Computed values

DD-PBE0 on HSE06 geometries gives the N-Cu pair (N(O)–Cu(i)) in alpha-Al2O3 (R-3c) (charge +3, spin 3/2, about C1 symmetry, nucleus: Cu with 5 O at 1.91 to 1.98 Å, 1 N at 1.93 Å and 1 Al at 2.28 Å, part of the defect, 1.93 Å from the atom with the most spin) (remark: not checked against measurements) a ⁶³Cu quadrupole coupling constant C_Q of 45.7 MHz.